First-principles data

transition-state theory with Eckart tunneling on PBE0-D3(BJ)//ωB97X-D3(BJ) run on gas-phase ligand exchange WH2Cp2 + AlI3 → WHCp2I + AlHI2 (remark: not checked against measurements; the pair may be trapped as a complex) finished: log10(k_∞/cm³ molecule⁻¹ s⁻¹) at 100 °C = -19.5, log10(k_∞/cm³ molecule⁻¹ s⁻¹) at 200 °C = -18.8, log10(k_∞/cm³ molecule⁻¹ s⁻¹) at 300 °C = -18.4, log10(k_∞/cm³ molecule⁻¹ s⁻¹) at 400 °C = -18.0
transition-state theory with Eckart tunneling on PW6B95-D3(BJ)//ωB97X-D3(BJ) run on the gas-phase protolysis Mo(CH3O)Cl4 + CH3OH → Mo(CH3O)2Cl3 + HCl (remark: the same calculation in ωB97M-V missed its lab check on rates; overstated, as the saddle lies below the reactants) finished: log10(k_∞/cm³ molecule⁻¹ s⁻¹) at 100 °C = -14.3, log10(k_∞/cm³ molecule⁻¹ s⁻¹) at 200 °C = -14.5, log10(k_∞/cm³ molecule⁻¹ s⁻¹) at 300 °C = -14.5, log10(k_∞/cm³ molecule⁻¹ s⁻¹) at 400 °C = -14.5
transition-state theory with Eckart tunneling on PBE0-D3(BJ)//ωB97X-D3(BJ) run on vapor-phase conversion of MoO₂I₂ and BCl₃ into MoO₂ClI and BCl₂I by exchange of ligands (remark: not checked against measurements; a lower saddle may exist) finished: log10(k_∞/cm³ molecule⁻¹ s⁻¹) at 100 °C = -23.3, log10(k_∞/cm³ molecule⁻¹ s⁻¹) at 200 °C = -21.5, log10(k_∞/cm³ molecule⁻¹ s⁻¹) at 300 °C = -20.3, log10(k_∞/cm³ molecule⁻¹ s⁻¹) at 400 °C = -19.4
transition-state theory with Eckart tunneling on ωB97M-V//ωB97X-D3(BJ) run on homogeneous gas-phase protolytic reaction between SiH₂ClNH₂ and NH₃ producing SiH₂(NH₂)₂ and HCl (remark: this method missed its lab check on rates) finished: log10(k_∞/cm³ molecule⁻¹ s⁻¹) at 100 °C = -19.1, log10(k_∞/cm³ molecule⁻¹ s⁻¹) at 200 °C = -18.0, log10(k_∞/cm³ molecule⁻¹ s⁻¹) at 300 °C = -17.2, log10(k_∞/cm³ molecule⁻¹ s⁻¹) at 400 °C = -16.6
transition-state theory with Eckart tunneling on PW6B95-D3(BJ)//ωB97X-D3(BJ) run on reaction of gaseous SiH₂Cl₂ with Si(CH₃)₃(N(CH₃)₂) to give SiHCl₂N(CH₃)₂ and SiH(CH₃)₃ (remark: not checked against measurements; part of the path wasn't followed, so the barrier may be higher) finished: log10(k_∞/cm³ molecule⁻¹ s⁻¹) at 100 °C = -28.9, log10(k_∞/cm³ molecule⁻¹ s⁻¹) at 200 °C = -26.3, log10(k_∞/cm³ molecule⁻¹ s⁻¹) at 300 °C = -24.6, log10(k_∞/cm³ molecule⁻¹ s⁻¹) at 400 °C = -23.3
transition-state theory with Eckart tunneling on ωB97M-V//ωB97X-D3(BJ) run on gas-phase ligand exchange Cu(dmap)2 + SiH2I2 → Cu(dmap)I + SiH2IOCH(CH2N(CH3)2)(CH3), dmap: 1-dimethylamino-2-propoxide (remark: not checked against measurements; part of the path wasn't followed, so the barrier may be higher; overstated, as the saddle lies below the reactants) finished: log10(k_∞/cm³ molecule⁻¹ s⁻¹) at 100 °C = -9.8, log10(k_∞/cm³ molecule⁻¹ s⁻¹) at 200 °C = -10.6, log10(k_∞/cm³ molecule⁻¹ s⁻¹) at 300 °C = -11.6, log10(k_∞/cm³ molecule⁻¹ s⁻¹) at 400 °C = -12.3
transition-state theory with Eckart tunneling on ωB97M-V//ωB97X-D3(BJ) run on gas-phase reaction Ir(Me-amd)(CO) + CH₃OH → IrH(Me-amd)(CH₃O)(CO), Me-amd: N,N'-dimethylacetamidinate (remark: this method missed its lab check on rates; overstated, as the saddle lies below the reactants; may be far slower at low pressure) finished: log10(k_∞/cm³ molecule⁻¹ s⁻¹) at 100 °C = -10.0, log10(k_∞/cm³ molecule⁻¹ s⁻¹) at 200 °C = -11.0, log10(k_∞/cm³ molecule⁻¹ s⁻¹) at 300 °C = -11.6, log10(k_∞/cm³ molecule⁻¹ s⁻¹) at 400 °C = -12.1
transition-state theory with Eckart tunneling on ωB97M-V//ωB97X-D3(BJ) run on gas-phase oxidative addition MoHCp(CO)2 + CH3CH2I → MoH(C2H5)CpI(CO)2 (remark: this method missed its lab check on rates; may be far slower at low pressure; backside and radical paths weren't searched) finished: log10(k_∞/cm³ molecule⁻¹ s⁻¹) at 100 °C = -21.0, log10(k_∞/cm³ molecule⁻¹ s⁻¹) at 200 °C = -19.9, log10(k_∞/cm³ molecule⁻¹ s⁻¹) at 300 °C = -19.1, log10(k_∞/cm³ molecule⁻¹ s⁻¹) at 400 °C = -18.6
transition-state theory with Eckart tunneling on PBE0-D3(BJ)//ωB97X-D3(BJ) run on gas-phase abstraction Ti(CH3CH(CH3)O)4 + CH3 → Ti(CH3CH(CH3)O)3(CH3C(CH3)O) + CH4 (remark: not checked against measurements) finished: log10(k_∞/cm³ molecule⁻¹ s⁻¹) at 100 °C = -14.2, log10(k_∞/cm³ molecule⁻¹ s⁻¹) at 200 °C = -13.9, log10(k_∞/cm³ molecule⁻¹ s⁻¹) at 300 °C = -13.6, log10(k_∞/cm³ molecule⁻¹ s⁻¹) at 400 °C = -13.4
transition-state theory with Eckart tunneling on PBE0-D3(BJ)//ωB97X-D3(BJ) run on the gas-phase ligand exchange GaH(CH3)2 + SiH4 → GaH2(CH3) + SiH3CH3 (remark: not checked against measurements) finished: log10(k_∞/cm³ molecule⁻¹ s⁻¹) at 100 °C = -28.4, log10(k_∞/cm³ molecule⁻¹ s⁻¹) at 200 °C = -25.2, log10(k_∞/cm³ molecule⁻¹ s⁻¹) at 300 °C = -23.2, log10(k_∞/cm³ molecule⁻¹ s⁻¹) at 400 °C = -21.7
transition-state theory with Eckart tunneling on ωB97M-V//ωB97X-D3(BJ) run on the gas-phase oxidative addition Rh(Me-amd)(CO) + CH3CH2I → Rh(Me-amd)(C2H5)I(CO), Me-amd: N,N'-dimethylacetamidinate (remark: this method missed its lab check on rates; overstated, as the saddle lies below the reactants; may be far slower at low pressure; backside and radical paths weren't searched) finished: log10(k_∞/cm³ molecule⁻¹ s⁻¹) at 100 °C = -11.7, log10(k_∞/cm³ molecule⁻¹ s⁻¹) at 200 °C = -12.6, log10(k_∞/cm³ molecule⁻¹ s⁻¹) at 300 °C = -13.2, log10(k_∞/cm³ molecule⁻¹ s⁻¹) at 400 °C = -13.6
transition-state theory with Eckart tunneling on r²SCAN-D4//ωB97X-D3(BJ) run on vapor-phase oxidative addition (OA) step IrCl₃ + Si₂H₆ → Ir(SiH₃)₂Cl₃ (remark: the same calculation in ωB97M-V missed its lab check on rates; in ωB97M-V at 300 °C it's limited by collisions, so only an upper bound; needs a change of spin, so may be far slower; overstated, as the saddle lies below the reactants; may be far slower at low pressure; strong spin-orbit coupling is left out) finished: decadic logarithm of the infinite-pressure rate coefficient in cm³ s⁻¹ molecule⁻¹ for the triplet route at 100 °C = -9.5, decadic logarithm of the infinite-pressure rate coefficient in cm³ s⁻¹ molecule⁻¹ for the triplet route at 200 °C = -9.5, decadic logarithm of the infinite-pressure rate coefficient in cm³ s⁻¹ molecule⁻¹ for the triplet route at 300 °C = -9.4, decadic logarithm of the infinite-pressure rate coefficient in cm³ s⁻¹ molecule⁻¹ for the triplet route at 400 °C = -9.4
transition-state theory with Eckart tunneling on PW6B95-D3(BJ)//ωB97X-D3(BJ) run on oxidative addition Cu(acac)(g) + Si₂H₆(g) → Cu(SiH₃)₂(acac)(g), acac: acetylacetonate (remark: the same calculation in ωB97M-V missed its lab check on rates; in ωB97M-V at 300 °C it's limited by collisions, so only an upper bound; overstated, as the saddle lies below the reactants; may be far slower at low pressure) finished: log10(k_∞/cm³ molecule⁻¹ s⁻¹) at 100 °C = -9.5, log10(k_∞/cm³ molecule⁻¹ s⁻¹) at 200 °C = -9.4, log10(k_∞/cm³ molecule⁻¹ s⁻¹) at 300 °C = -9.4, log10(k_∞/cm³ molecule⁻¹ s⁻¹) at 400 °C = -9.4
transition-state theory with Eckart tunneling on PW6B95-D3(BJ)//ωB97X-D3(BJ) run on gas-phase oxygen atom transfer (OAT) reaction of RuH₂(PF₃)₃ with N₂O forming RuH₂(O)(PF₃)₃ and N₂ (remark: the same calculation in ωB97M-V missed its lab check on rates; needs a change of spin, so may be far slower; a far lower saddle may exist) finished: log10 k_HPL (singlet pathway, T = 100 °C, k in cm³/molecule/s) = -32.0, log10 k_HPL (singlet pathway, T = 200 °C, k in cm³/molecule/s) = -28.0, log10 k_HPL (singlet pathway, T = 300 °C, k in cm³/molecule/s) = -25.3, log10 k_HPL (singlet pathway, T = 400 °C, k in cm³/molecule/s) = -23.4
transition-state theory with Eckart tunneling on CCSD(T)//ωB97X-D3(BJ) run on homogeneous gas-phase protolytic reaction between Pt(CH₃)₂(CO)₂ and HCOOH producing Pt(HCOO)(CH₃)(CO)₂ and CH₄ (remark: the same calculation in ωB97M-V missed its lab check on rates; its basis overbinds saddles with such heavy atoms, so the barrier is probably too low) finished: log10(k_∞/cm³ molecule⁻¹ s⁻¹) at 100 °C = -31.1, log10(k_∞/cm³ molecule⁻¹ s⁻¹) at 200 °C = -27.7, log10(k_∞/cm³ molecule⁻¹ s⁻¹) at 300 °C = -25.4, log10(k_∞/cm³ molecule⁻¹ s⁻¹) at 400 °C = -23.7
transition-state theory with Eckart tunneling on PW6B95-D3(BJ)//ωB97X-D3(BJ) run on gas-phase oxidative addition Rh(EtCp)(CO) + H2O → RhH(EtCp)(OH)(CO) (remark: the same calculation in ωB97M-V missed its lab check on rates; may be far slower at low pressure) finished: log10(k_∞/cm³ molecule⁻¹ s⁻¹) at 100 °C = -17.1, log10(k_∞/cm³ molecule⁻¹ s⁻¹) at 200 °C = -16.5, log10(k_∞/cm³ molecule⁻¹ s⁻¹) at 300 °C = -16.0, log10(k_∞/cm³ molecule⁻¹ s⁻¹) at 400 °C = -15.7
transition-state theory with Eckart tunneling on PBE0-D3(BJ)//ωB97X-D3(BJ) run on homogeneous gas-phase protolytic reaction between NbCl₂F₃ and HCl producing NbCl₃F₂ and HF (remark: the same calculation in ωB97M-V missed its lab check on rates) finished: log10(k_∞/cm³ molecule⁻¹ s⁻¹) at 100 °C = -16.8, log10(k_∞/cm³ molecule⁻¹ s⁻¹) at 200 °C = -16.1, log10(k_∞/cm³ molecule⁻¹ s⁻¹) at 300 °C = -15.6, log10(k_∞/cm³ molecule⁻¹ s⁻¹) at 400 °C = -15.2
transition-state theory with Eckart tunneling on ωB97M-V//ωB97X-D3(BJ) run on the gas-phase protolysis SiCl(CH3)2(OH) + H2O → SiCl(CH3)(OH)2 + CH4 (remark: this method missed its lab check on rates) finished: log10(k_∞/cm³ molecule⁻¹ s⁻¹) at 100 °C = -37.2, log10(k_∞/cm³ molecule⁻¹ s⁻¹) at 200 °C = -32.5, log10(k_∞/cm³ molecule⁻¹ s⁻¹) at 300 °C = -29.4, log10(k_∞/cm³ molecule⁻¹ s⁻¹) at 400 °C = -27.2
transition-state theory with Eckart tunneling on ωB97M-V//ωB97X-D3(BJ) run on gas-phase protolysis NbCp(CO)4 + CH3OH → Nb(CH3O)(CO)4 + CpH (remark: this method missed its lab check on rates) finished: log10(k_∞/cm³ molecule⁻¹ s⁻¹) at 100 °C = -33.0, log10(k_∞/cm³ molecule⁻¹ s⁻¹) at 200 °C = -29.1, log10(k_∞/cm³ molecule⁻¹ s⁻¹) at 300 °C = -26.6, log10(k_∞/cm³ molecule⁻¹ s⁻¹) at 400 °C = -24.7
transition-state theory with Eckart tunneling on PBE0-D3(BJ)//ωB97X-D3(BJ) run on vapor-phase oxidative addition (OA) step Pt(CH₃)₂(CO)₂ + HBr → PtH(CH₃)₂Br(CO)₂ (remark: the same calculation in ωB97M-V missed its lab check on rates; may be far slower at low pressure) finished: log10(k_∞/cm³ molecule⁻¹ s⁻¹) at 100 °C = -27.3, log10(k_∞/cm³ molecule⁻¹ s⁻¹) at 200 °C = -24.3, log10(k_∞/cm³ molecule⁻¹ s⁻¹) at 300 °C = -22.3, log10(k_∞/cm³ molecule⁻¹ s⁻¹) at 400 °C = -20.9
transition-state theory with Eckart tunneling on ωB97M-V//ωB97X-D3(BJ) run on the gas-phase protolysis MnCp2 + HBr → MnCpBr + CpH (remark: this method missed its lab check on rates; a ground state's spin is unsure) finished: log10(k_∞/cm³ molecule⁻¹ s⁻¹) at 100 °C = -15.3, log10(k_∞/cm³ molecule⁻¹ s⁻¹) at 200 °C = -14.8, log10(k_∞/cm³ molecule⁻¹ s⁻¹) at 300 °C = -14.5, log10(k_∞/cm³ molecule⁻¹ s⁻¹) at 400 °C = -14.2
transition-state theory with Eckart tunneling on PBE0-D3(BJ)//ωB97X-D3(BJ) run on homogeneous gas-phase protolytic reaction between TiBr₃Cl and HCl producing TiBr₂Cl₂ and HBr (remark: the same calculation in ωB97M-V missed its lab check on rates) finished: log10(k_∞/cm³ molecule⁻¹ s⁻¹) at 100 °C = -19.1, log10(k_∞/cm³ molecule⁻¹ s⁻¹) at 200 °C = -17.7, log10(k_∞/cm³ molecule⁻¹ s⁻¹) at 300 °C = -16.7, log10(k_∞/cm³ molecule⁻¹ s⁻¹) at 400 °C = -16.0
transition-state theory with Eckart tunneling on PW6B95-D3(BJ)//ωB97X-D3(BJ) run on the gas-phase abstraction SiH(CH3)3 + Cl → Si(CH3)3 + HCl (remark: in ωB97M-V at 300 °C it's limited by collisions, so only an upper bound; overstated, as the saddle lies below the reactants) finished: log10(k_∞/cm³ molecule⁻¹ s⁻¹) at 100 °C = -9.3, log10(k_∞/cm³ molecule⁻¹ s⁻¹) at 200 °C = -9.3, log10(k_∞/cm³ molecule⁻¹ s⁻¹) at 300 °C = -9.3, log10(k_∞/cm³ molecule⁻¹ s⁻¹) at 400 °C = -9.2
transition-state theory with Eckart tunneling on r²SCAN-D4//ωB97X-D3(BJ) run on the gas-phase protolysis Sc(MeCp)3 + CH3OH → Sc(CH3O)(MeCp)2 + MeCpH, MeCpH: 1-methylcyclopentadiene (remark: the same calculation in ωB97M-V missed its lab check on rates; overstated, as the saddle lies below the reactants) finished: log10(k_∞/cm³ molecule⁻¹ s⁻¹) at 100 °C = -9.5, log10(k_∞/cm³ molecule⁻¹ s⁻¹) at 200 °C = -10.2, log10(k_∞/cm³ molecule⁻¹ s⁻¹) at 300 °C = -10.9, log10(k_∞/cm³ molecule⁻¹ s⁻¹) at 400 °C = -11.4
transition-state theory with Eckart tunneling on CCSD(T)//ωB97X-D3(BJ) run on the gas-phase protolysis WCl5 + H2O2 → W(OOH)Cl4 + HCl (remark: the same calculation in ωB97M-V missed its lab check on rates; strong spin-orbit coupling is left out; its basis overbinds saddles with such heavy atoms, so the barrier is probably too low) finished: log10(k_∞/cm³ molecule⁻¹ s⁻¹) at 100 °C = -15.9, log10(k_∞/cm³ molecule⁻¹ s⁻¹) at 200 °C = -15.5, log10(k_∞/cm³ molecule⁻¹ s⁻¹) at 300 °C = -15.2, log10(k_∞/cm³ molecule⁻¹ s⁻¹) at 400 °C = -15.0
transition-state theory with Eckart tunneling on PBE0-D3(BJ)//ωB97X-D3(BJ) run on gas-phase ligand exchange Cu(P(CH3)3)(acac) + AlCl3 → Cu(P(CH3)3)Cl + Al(acac)Cl2, acac: acetylacetonate (remark: not checked against measurements; in ωB97M-V at 300 °C it's limited by collisions, so only an upper bound; a lower saddle may exist; overstated, as the saddle lies below the reactants) finished: log10(k_∞/cm³ molecule⁻¹ s⁻¹) at 100 °C = -9.6, log10(k_∞/cm³ molecule⁻¹ s⁻¹) at 200 °C = -9.6, log10(k_∞/cm³ molecule⁻¹ s⁻¹) at 300 °C = -9.5, log10(k_∞/cm³ molecule⁻¹ s⁻¹) at 400 °C = -9.5
transition-state theory with Eckart tunneling on r²SCAN-D4//ωB97X-D3(BJ) run on WOCl₄ + HBr → W(OH)BrCl₄ (addition, gas phase) (remark: not checked against measurements; may be far slower at low pressure) finished: log10(k_∞/cm³ molecule⁻¹ s⁻¹) at 100 °C = -22.8, log10(k_∞/cm³ molecule⁻¹ s⁻¹) at 200 °C = -20.9, log10(k_∞/cm³ molecule⁻¹ s⁻¹) at 300 °C = -19.5, log10(k_∞/cm³ molecule⁻¹ s⁻¹) at 400 °C = -18.6
transition-state theory with Eckart tunneling on PW6B95-D3(BJ)//ωB97X-D3(BJ) run on vapor-phase conversion of Ga(C₂H₅)₃ and SiCl(CH₃)₃ into Ga(C₂H₅)₂Cl and Si(CH₂CH₃)(CH₃)₃ by exchange of ligands (remark: not checked against measurements) finished: log10(k_∞/cm³ molecule⁻¹ s⁻¹) at 100 °C = -31.2, log10(k_∞/cm³ molecule⁻¹ s⁻¹) at 200 °C = -28.0, log10(k_∞/cm³ molecule⁻¹ s⁻¹) at 300 °C = -26.0, log10(k_∞/cm³ molecule⁻¹ s⁻¹) at 400 °C = -24.5
transition-state theory with Eckart tunneling on PBE0-D3(BJ)//ωB97X-D3(BJ) run on gas-phase protolysis Pt(CH3)3Cp + PH3 → Pt(CH3)2(PH2)Cp + CH4 (remark: the same calculation in ωB97M-V missed its lab check on rates) finished: log10(k_∞/cm³ molecule⁻¹ s⁻¹) at 100 °C = -34.8, log10(k_∞/cm³ molecule⁻¹ s⁻¹) at 200 °C = -30.4, log10(k_∞/cm³ molecule⁻¹ s⁻¹) at 300 °C = -27.5, log10(k_∞/cm³ molecule⁻¹ s⁻¹) at 400 °C = -25.4
transition-state theory with Eckart tunneling on PW6B95-D3(BJ)//ωB97X-D3(BJ) run on gas-phase abstraction Cu(Me-amd) + CH₃ → Cu(CH₃NC(CH₃)NCH₂) + CH₄, Me-amd: N,N'-dimethylacetamidinate (remark: not checked against measurements; overstated, as the saddle lies below the reactants) finished: log10(k_∞/cm³ molecule⁻¹ s⁻¹) at 100 °C = -9.5, log10(k_∞/cm³ molecule⁻¹ s⁻¹) at 200 °C = -10.2, log10(k_∞/cm³ molecule⁻¹ s⁻¹) at 300 °C = -10.8, log10(k_∞/cm³ molecule⁻¹ s⁻¹) at 400 °C = -11.1
transition-state theory with Eckart tunneling on r²SCAN-D4//ωB97X-D3(BJ) run on vapor-phase conversion of InF₃ and SiCl(CH₃)₃ into InClF₂ and SiF(CH₃)₃ by exchange of ligands (remark: not checked against measurements; overstated, as the saddle lies below the reactants) finished: log10(k_∞/cm³ molecule⁻¹ s⁻¹) at 100 °C = -9.7, log10(k_∞/cm³ molecule⁻¹ s⁻¹) at 200 °C = -10.2, log10(k_∞/cm³ molecule⁻¹ s⁻¹) at 300 °C = -10.9, log10(k_∞/cm³ molecule⁻¹ s⁻¹) at 400 °C = -11.4
transition-state theory with Eckart tunneling on PW6B95-D3(BJ)//ωB97X-D3(BJ) run on gas-phase protolysis Co(EtCp)2 + HCl → Co(EtCp)Cl + EtCpH, EtCpH: 1-ethylcyclopentadiene (remark: the same calculation in ωB97M-V missed its lab check on rates; part of the path wasn't followed, so the barrier may be higher; needs a change of spin, so may be far slower) finished: log₁₀ k_∞(100 °C) on the quartet PES (k_∞ in cm³ molecule⁻¹ s⁻¹) = -20.8, log₁₀ k_∞(200 °C) on the quartet PES (k_∞ in cm³ molecule⁻¹ s⁻¹) = -19.1, log₁₀ k_∞(300 °C) on the quartet PES (k_∞ in cm³ molecule⁻¹ s⁻¹) = -17.9, log₁₀ k_∞(400 °C) on the quartet PES (k_∞ in cm³ molecule⁻¹ s⁻¹) = -17.1